First-principles data

Crystal & Case & Functional & Remark & Result \\
\hline
initially bare rutile SnO2(110), after adsorbing 6.2 H per nm² & 1.29 nm² cell & r2SCAN+rVV10 & a rebuilt layer, which a real surface needn't reach; electrons probably enter the slab's conduction band, so it's sensitive to the cell and method; sensitive to the slab's thickness & mean Bader charge before modification of surface O bonded to 1 H of the added atoms -1.27 e; q_O from Bader analysis, averaged over surface O with 1 bonded added H, after modification -1.26 e; ⟨d(O–Sn)⟩ of the intact back bonds before modification for surface O bonded to 1 of the added H atoms 2.032 Å; mean O–Sn back-bond length after modification, intact back bonds of surface O bonded to 1 added H 2.138 Å \\
initially bare α-MoO3(010), after replacing 3.1 O per nm² by 2 Cl each & 1.29 nm² cell & r2SCAN+rVV10 & a rebuilt layer, which a real surface needn't reach; the slab may be too thin & mean Bader charge before modification of surface Mo bonded to 1 Cl of the added atoms 2.80 e; q_Mo from Bader analysis, averaged over surface Mo with 1 bonded added Cl, after modification 2.73 e; ⟨d(Mo–O)⟩ of the intact back bonds before modification for surface Mo bonded to 1 of the added Cl atoms 1.953 Å; mean Mo–O back-bond length after modification, intact back bonds of surface Mo bonded to 1 added Cl 1.908 Å \\
a rearranged form of fluorinated hexagonal La2O3(0001), with F, after adsorbing 5.0 HF per nm² & 1.20 nm² cell & r2SCAN+rVV10 & a rebuilt layer, which a real surface needn't reach & mean Bader charge before modification of surface La bonded to 2 F of the added atoms 2.22 e; q_La from Bader analysis, averaged over surface La with 2 bonded added F, after modification 2.31 e; avg. length of intact La–F/La–O back bonds, before modification, surface La binding 2 added F 2.456 Å; mean bond distance ⟨r⟩ after surface treatment for the surviving backbonds to F and O of a surface La atom with 2 newly attached F 2.538 Å \\
W(110) slab, initially bare, with I surface coverage of 10.6 atoms per square nanometre & 0.85 nm² supercell & r2SCAN+rVV10 & a rebuilt layer, which a real surface needn't reach & initial mean Bader charge on lifted surface W with 5 bonds to added I -0.07 e; final mean Bader charge on lifted surface W with 5 bonds to added I 0.69 e; mean interatomic distance r(W–W) in the intact back bonds before the surface is modified, for a lifted surface W that goes on to bind 5 added I 2.737 Å; final (post-modification) average length of the surviving W–W back bonds of a lifted surface W that has gained 5 I from the added atoms 2.883 Å \\
initially bare Ag(111), after adsorbing 1.2 S per nm² & 0.86 nm² cell & r2SCAN+rVV10 & - & mean Bader charge before modification of surface Ag bonded to 1 S of the added atoms -0.02 e; q_Ag from Bader analysis, averaged over surface Ag with 1 bonded added S, after modification 0.11 e; d_bb(Ag–Ag), mean over intact back bonds, before modification, surface Ag bonded to 1 added S 2.881 Å; final mean length of surviving Ag–Ag back bonds at surface Ag coordinated by 1 added S 2.919 Å \\
initially bare cubic TaN(100), after replacing 10.4 N per nm² by 2 O each & 0.77 nm² cell & r2SCAN+rVV10 & a rebuilt layer, which a real surface needn't reach; r2SCAN+rVV10's magnetism here may be an artefact; the slab may be too thin; the starting surface has a lower form & mean Bader charge before modification of surface Ta bonded to 1 O of the added atoms 1.65 e; q_Ta from Bader analysis, averaged over surface Ta with 1 bonded added O, after modification 1.67 e; ⟨d(Ta–N)⟩ of the intact back bonds before modification for surface Ta bonded to 1 of the added O atoms 2.224 Å; mean Ta–N back-bond length after modification, intact back bonds of surface Ta bonded to 1 added O 2.233 Å \\
clean CoSi2(111) (Si-Co-Si trilayer at the surface) after uptake of 8.2 S/nm² & 1.10 nm² supercell & r2SCAN+rVV10 & a rebuilt layer, which a real surface needn't reach & mean Bader charge before modification of surface Co bonded to 1 S of the added atoms -1.02 e; q_Co from Bader analysis, averaged over surface Co with 1 bonded added S, after modification -0.65 e; ⟨d(Co–Si)⟩ of the intact back bonds before modification for surface Co bonded to 1 of the added S atoms 2.291 Å; mean Co–Si back-bond length after modification, intact back bonds of surface Co bonded to 1 added S 2.314 Å \\
initially bare monoclinic WO3(001), after replacing 2.8 O per nm² by 2 Cl each & 1.08 nm² cell & r2SCAN+rVV10 & - & mean Bader charge before modification of surface W bonded to 1 Cl of the added atoms 3.12 e; q_W from Bader analysis, averaged over surface W with 1 bonded added Cl, after modification 3.08 e; ⟨d(W–O)⟩ of the intact back bonds before modification for surface W bonded to 1 of the added Cl atoms 1.929 Å; mean W–O back-bond length after modification, intact back bonds of surface W bonded to 1 added Cl 1.911 Å \\
formerly bare ZrN(100) after exchanging 7.2 N per nm² for F at 3 F per N & 0.84 nm² supercell & r2SCAN+rVV10 & a rebuilt layer, which a real surface needn't reach & mean Bader charge before modification of surface Zr bonded to 1 F of the added atoms 1.91 e; q_Zr from Bader analysis, averaged over surface Zr with 1 bonded added F, after modification 2.06 e; ⟨d(Zr–N)⟩ of the intact back bonds before modification for surface Zr bonded to 1 of the added F atoms 2.288 Å; mean Zr–N back-bond length after modification, intact back bonds of surface Zr bonded to 1 added F 2.267 Å \\
Au(111) slab, initially bare, with Cl surface coverage of 4.6 atoms per square nanometre & 0.87 nm² supercell & r2SCAN+rVV10 & - & mean Bader charge before modification of surface Au bonded to 1 Cl of the added atoms -0.03 e; q_Au from Bader analysis, averaged over surface Au with 1 bonded added Cl, after modification 0.10 e; d_bb(Au–Au), mean over intact back bonds, before modification, surface Au bonded to 1 added Cl 2.907 Å; final mean length of surviving Au–Au back bonds at surface Au coordinated by 1 added Cl 2.897 Å \\
GaN (10-10) surface, bare before adsorption, with 4.1 × 10¹⁴ H atoms/cm² adsorbed & 0.99 nm² supercell & r2SCAN+rVV10 & - & mean Bader charge before modification of surface N bonded to 1 H of the added atoms -1.59 e; q_N from Bader analysis, averaged over surface N with 1 bonded added H, after modification -1.49 e; ⟨d(N–Ga)⟩ of the intact back bonds before modification for surface N bonded to 1 of the added H atoms 1.858 Å; mean N–Ga back-bond length after modification, intact back bonds of surface N bonded to 1 added H 1.947 Å \\
reconstructed clean β-Si3N4(0001) surface after adsorption of 12.0 H/nm² & 1.50 nm² supercell & r2SCAN+rVV10 & a rebuilt layer, which a real surface needn't reach & mean Bader charge before modification of surface Si bonded to 1 H of the added atoms 3.09 e; q_Si from Bader analysis, averaged over surface Si with 1 bonded added H, after modification 3.13 e; ⟨d(Si–N)⟩ of the intact back bonds before modification for surface Si bonded to 1 of the added H atoms 1.726 Å; mean Si–N back-bond length after modification, intact back bonds of surface Si bonded to 1 added H 1.725 Å \\
SrTiO3(001) (tetragonal, TiO2-terminated), starting from the bare surface, with 5.0 O per square nanometre exchanged for 2 F apiece & 1.21 nm² supercell & r2SCAN+rVV10 & a rebuilt layer, which a real surface needn't reach; the slab may be too thin & mean Bader charge before modification of surface Sr bonded to 1 F of the added atoms 1.62 e; q_Sr from Bader analysis, averaged over surface Sr with 1 bonded added F, after modification 1.63 e; ⟨d(Sr–O)⟩ of the intact back bonds before modification for surface Sr bonded to 1 of the added F atoms 2.696 Å; mean Sr–O back-bond length after modification, intact back bonds of surface Sr bonded to 1 added F 2.717 Å \\
initially bare α-Al2O3(1-102), after replacing 8.2 O per nm² by 2 F each & 1.22 nm² cell & r2SCAN+rVV10 & a rebuilt layer, which a real surface needn't reach & initial mean Bader charge on lifted surface Al with 3 bonds to added F 2.58 e; final mean Bader charge on lifted surface Al with 3 bonds to added F 2.61 e \\